According to PBEsol, orthorhombic In3AlNSb3 (Amm2) (+3% shear strain between [010] and [001]) has a lowest zone-center optical phonon frequency (negative if imaginary) of 32.97 1/cm.

At the PET-OMat-S+D3(BJ) (machine-learned potential) level, rhombohedral BaMg2P2O8 (R-3) shows a lowest zone-center optical phonon frequency (negative if imaginary) of 87.30 1/cm, a mean κ_lat (T = 300 K) of 3.808 W/mK, a lattice thermal conductivity perpendicular to the c axis at 300 K of 4.672 W/mK, a phonon thermal conductivity along the c-axis at 300 K of 2.081 W/mK and an average κL at 300 K (isotopically pure) of 3.849 W/mK.